Calculated properties

Q: What does r2SCAN meta-GGA give for Na2SiN2 in Ibam?
A: The distance to the next valence band is 1.00 eV.

Task: estimate the r2SCAN meta-GGA result for Sr2BaO3 in P-3m1.
Answer: distance to the next valence band 0.00 eV

Task: estimate the r²SCAN+rVV10 result for Rb2Cd2PdCl8 in C2/m.
Answer: distance to the next valence band 0.09 eV

Task: estimate the r2SCAN meta-GGA result for GaIn3O6 in Cmc21.
Answer: distance to the next valence band 0.18 eV

Q: What does r²SCAN+rVV10 give for C13H19N3O2 in P21?
A: The distance to the next valence band is 0.00 eV.

Task: estimate the r²SCAN+rVV10 result for Rb3PrTb2S6 in C2/m.
Answer: distance to the next valence band 0.00 eV

Q: What does r2SCAN meta-GGA give for KNO in C2/m?
A: The distance to the next valence band is 0.28 eV.

Q: What does r²SCAN+rVV10 give for C18H15AgN4O4 in P-1?
A: The distance to the next valence band is 0.47 eV.

Q: What does r²SCAN+rVV10 give for C14H6S4 in C2/c?
A: The distance to the next valence band is 0.00 eV.

Q: What does r²SCAN+rVV10 give for NbCs3TeS3 in R3m?
A: The distance to the next valence band is 0.00 eV.

Task: estimate the r2SCAN meta-GGA result for Mg3B7O13F boracite.
Answer: distance to the next valence band 0.00 eV

Task: estimate the r2SCAN meta-GGA result for ZnMgK2P2 in Ibam.
Answer: distance to the next valence band 0.00 eV

Task: estimate the r²SCAN+rVV10 result for La4AsP2N in Cmcm.
Answer: distance to the next valence band 0.11 eV

Q: What does r²SCAN+rVV10 give for C9H6BrNO2 in P21/c?
A: The distance to the next valence band is 0.00 eV.

Task: estimate the r²SCAN+rVV10 result for CdC4O4·2H2O in P21/c.
Answer: distance to the next valence band 0.00 eV

Task: estimate the r²SCAN+rVV10 result for C7H8CdN4O5S in P21.
Answer: distance to the next valence band 0.00 eV

Task: estimate the r2SCAN meta-GGA result for UCd2SrO6 in R3.
Answer: distance to the next valence band 0.02 eV

Q: What does r²SCAN+rVV10 give for C14H12BrNO2 in Pc?
A: The distance to the next valence band is 0.00 eV.

Task: estimate the r2SCAN meta-GGA result for CoLi5H8 in Cmmm.
Answer: distance to the next valence band 0.06 eV

Task: estimate the r2SCAN meta-GGA result for Rh2CaP2 in P3221.
Answer: distance to the next valence band 0.00 eV

Q: What does r2SCAN meta-GGA give for Rb2BrClF8 in Immm?
A: The distance to the next valence band is 0.49 eV.

Q: What does r2SCAN meta-GGA give for W3ZrTl2O12 in R-3m?
A: The distance to the next valence band is 0.00 eV.

Q: What does r²SCAN+rVV10 give for InAtBr in Cm?
A: The distance to the next valence band is 0.32 eV.

Task: estimate the r²SCAN+rVV10 result for InBiNa2Te4 in P2/m.
Answer: distance to the next valence band 0.25 eV